## RbAu4In6 in P-6m2
DFT-r2SCAN results
reflectance (450 nm): 70 %
reflectance (550 nm): 69 %
reflectance (633 nm): 73 %
reflectance (650 nm): 73 %

## lanthanum platinum tin silicide LaPtSnSi in P2_1/m
DFT-r2SCAN results
electrons per atom (filled shells, Sn 5s): 1.3
band centre from the Fermi level (filled shells, Sn 5s): -7.78 eV
electrons per atom (filled shells, Sn 5p): 2.7
band centre from the Fermi level (filled shells, Sn 5p): -2.78 eV
electrons per atom (filled shells, Si 3p): 2.7
band centre from the Fermi level (filled shells, Si 3p): -3.83 eV

## Ag2CdSiSe3S in Cm
r2SCAN+rVV10 results
field gradient Vzz (Ag): -5.36 ×10²¹ V/m²
field gradient's asymmetry (Ag): 0.28
field gradient Vzz (Cd): 8.42 ×10²¹ V/m²
field gradient's asymmetry (Cd): 0.04
field gradient Vzz (Si): -0.55 ×10²¹ V/m²
field gradient's asymmetry (Si): 0.13

## Co-Ir compound Co5Ir4 in I4/mmm
DFT-r2SCAN results
absorption of a small sphere in water (400 to 700 nm): 10 μm²/μm³
absorption of a small sphere in water (700 to 1350 nm): 2.8 μm²/μm³

## cesium zirconium molybdenum oxide Cs2ZrMo3O12 in C2/c
r2SCAN shifted to the HSE06 gap results
refractive index at 589 nm (along c): 1.85
refractive index at 589 nm (along b): 1.89
refractive index at 589 nm (perpendicular to the bc plane): 1.91

## strontium nickel zinc arsenide Sr2NiZn2As3 in P6_3/mmc
DFT-r2SCAN results
mean Bader basin volume (Sr): 19.0 Å³
mean Bader basin volume (Ni): 18.4 Å³
mean Bader basin volume (Zn): 15.3 Å³
mean Bader basin volume (As): 29.6 Å³

## Ca4Sn3GeN8 in R-3m
DFT-r2SCAN results
formation energy: -0.55 eV per atom

## ternary skutterudite Rh2Ge3Se3 in R-3
DFT-r2SCAN results
energy above hull: 0.0 meV/atom
cohesive energy: 4.31 eV/atom
density: 6.92 g/cm³
lab value: RhGe1.5Se1.5 (alloy, skutterudite-type): density = 7.03 g/cm³ (298 K, X-ray diffraction)

## Mn-Rh-Pt compound MnRh2Pt in I-4m2
DFT-r2SCAN results
resistivity times mean free path along worst axis: 16.3 ×10⁻¹⁶ Ω m²

## C12H13NO6 in P-1
DFT-HSE06 results
computed band gap: 3.68 eV

## magnesium nickel oxide MgNi2O3 in P-3m1
r2SCAN+U results
distance to the next valence band of its spin: 0.00 eV

## La-Ru-Ag compound La5Ru2Ag2 in Cmce
DFT-r2SCAN results
formation energy: -0.27 eV per atom

## La-Pd-Pt-Sn compound La3PdPt2Sn3 in P-62m
DFT-r2SCAN results
formation energy: -1.11 eV per atom

## LaFeC in Fmmm
r2SCAN+rVV10 results
log moment slope with log volume: 2.14
hydrostatic bulk modulus: 63.9 GPa

## CaPaV2O8 in I-4m2
DFT-r2SCAN results
states at the Fermi level: 0.31 per eV per atom

## Ti2CrIr2CuAl2 in P-4m2
DFT-r2SCAN results
field gradient Vzz (Ti): 0.30 ×10²¹ V/m²
field gradient's asymmetry (Ti): 0.20
quadrupole coupling size (Ti): 1.77 MHz
highest NQR line (Ti): 0.379 MHz
field gradient Vzz (Cr): 0.54 ×10²¹ V/m²
field gradient's asymmetry (Cr): 0.61

## Ca2Ir4GeP3 in P-4m2
DFT-r2SCAN results
reflectance (450 nm): 40 %
reflectance (550 nm): 48 %
reflectance (633 nm): 52 %
reflectance (650 nm): 54 %

## Ta-V-Au compound Ta2VAu2 in I4/mmm
DFT-r2SCAN results
magnetic moment: 0.00 μB per atom

## CuNbS3 in Cmcm
DFT-HSE06 results
computed band gap: 0.00 eV

## Ba3P3I2 in Pnma
DFT-HSE06 results
computed band gap: 0.00 eV

## CaAgSF in P4/nmm
DFT-r2SCAN results
field gradient Vzz (S): 4.86 ×10²¹ V/m²
field gradient's asymmetry (S): 0.00
quadrupole coupling size (S): 8.15 MHz
highest NQR line (S): 4.08 MHz
field gradient Vzz (F): 0.27 ×10²¹ V/m²
field gradient's asymmetry (F): 0.00

## Yb-Ni-Al compound YbNiAl in P-62m
DFT-r2SCAN results
field gradient Vzz (Al): 0.56 ×10²¹ V/m²
field gradient's asymmetry (Al): 0.23
quadrupole coupling size (Al): 1.97 MHz
highest NQR line (Al): 0.585 MHz

## hafnium fluoride in I4_1/amd
DFT-r2SCAN results
electron density of states mass: 15 m_e
effective density of conduction states at 300 K: 1.5e+21 per cm³
distance to the next conduction band: 0.22 eV
hole mass: 3.1 m_e
hole density of states mass: 4.2 m_e
effective density of valence states at 300 K: 2.2e+20 per cm³

## Ca5Sb4 in Cmce
r2SCAN with spin–orbit coupling results
r2SCAN gap with the coupling: 0.06 eV

## Ba5Au2N2 in C2/m
r2SCAN+rVV10 results
permittivity at 633 nm (ε1): 2.4
permittivity at 633 nm (ε2): 8.6

## SrBi2PtO6 in R3
DFT-r2SCAN results
energy above hull: 116 meV/atom
cohesive energy: 4.31 eV/atom
density: 8.76 g/cm³
formation energy with spin-orbit coupling: -1.328 eV/atom

## PbAl2GeO6 in C2/c
DFT-HSE06 results
computed band gap: 5.11 eV

## bismuth indium sulfide Bi3In4S10 in P-1
DFT-r2SCAN results
bulk over shear modulus: 2.00
longitudinal sound speed: 3.65 km/s
transverse sound speed: 2.00 km/s
mean sound speed: 2.23 km/s
Debye temperature: 232 K
minimum lattice thermal conductivity: 0.52 W/(m K)

## Zr-Au-Zn compound ZrAuZn2 in Cmcm
DFT-r2SCAN results
states at the Fermi level: 0.48 per eV per atom

## titanium tantalum boride TiTa2B4 in Immm
DFT-r2SCAN results
field gradient Vzz (Ti): 1.81 ×10²¹ V/m²
field gradient's asymmetry (Ti): 0.81
quadrupole coupling size (Ti): 10.8 MHz
highest NQR line (Ti): 2.16 MHz
field gradient Vzz (Ta): -7.11 ×10²¹ V/m²
field gradient's asymmetry (Ta): 0.79

## samarium rhodium germanide SmRhGe in Pnma
DFT-r2SCAN results
states at the Fermi level: 0.50 per eV per atom

## RaZn2Si2O7 in Cmcm
r2SCAN shifted to the HSE06 gap results
onset of direct absorption at 1 per μm: 5.78 eV
computed onset above band gap: 0.79 eV
onset of direct absorption at 10 per μm: 6.66 eV
direct absorption at 589 nm: 0.00 per μm
efficiency of an ideal solar cell 0.5 μm thick by direct absorption: 0.0 %